At the LAK + Landauer transport level, interstitial H at the Σ3 (112)[1-10] symmetric tilt grain boundary in fluorite CoSi2 (0.96 solute atoms/nm²) (remark: the same calculation in r2SCAN missed its lab check on pure metals' clean boundaries; may not be converged) shows a ΔRA relative to the clean boundary of -0.11 fΩ m², an areal resistance of 1.69 fΩ m², an average probability of electron reflection of 57.6 % and a specific Landauer conductance (per unit area) of 0.3411 ×10¹⁵ S/m².
According to ωB97M-V/SMD//B3LYP-D4, the intermediate in the aqueous cleavage of the Ga-O bond of Ga(OH)2(H2O)-OSn(OH)3 (a cluster model of an oxide of In, Ga, Zn or Sn, such as IGZO or ITO) by H3PO4 (3 further explicit waters, etchant at 1 mol/L, a path on which the metal first binds the new group; at this point: with the bond whole and a new group other than water on the metal) has a bond order (Wiberg) of the Ga–O linkage to the departing fragment of 0.47, an IAO atomic charge at the Ga centre of 1.35 e and an IAO charge on the leaving O of -0.82 e.